Computed values

WTiC<sub>2</sub> (space group P31m) by r2SCAN -> DOS within ~0.4 eV of E<sub>F</sub> 0.407 states/eV per atom
Cs<sub>2</sub>NiPdCoS<sub>4</sub> (space group C2/m) by r2SCAN+rVV10 -> net magnetization 0.11 μB per atom
α-hafnium nitride bromide by r2SCAN+D3(BJ) (remark: without LO-TO splitting) -> ω<sub>max</sub>(Γ) 697 cm⁻¹
MgBiSe<sub>2</sub>Br (space group C2/m) by PET-OMat-S (machine-learned potential) -> bulk modulus B<sub>0</sub> 25 GPa
ZrSe<sub>2</sub>I<sub>2</sub> (space group C2/m), +2% biaxial strain parallel to (001), zero out-of-plane strain by r2SCAN+D3(BJ) -> theoretical E<sub>g</sub> (direct) 1.446 eV
SrCa<sub>5</sub>Te<sub>6</sub> (space group C2/m) by PBEsol -> static dielectric constant ε<sub>0</sub> 12.4
VTiTaO<sub>6</sub> (space group P4<sub>2</sub>nm) by r2SCAN+rVV10 -> net magnetization 0.22 μB per atom
GaAl<sub>5</sub>N<sub>5</sub>P (space group P3m1), +1% (0001) biaxial strain by PBEsol -> strain perpendicular to the (0001) plane -0.622 %